DFT results

WC gives a sheet of Bi₂Te₂Se (strained +2% along both in-plane axes) an effective mass of electrons of 0.08 m_e.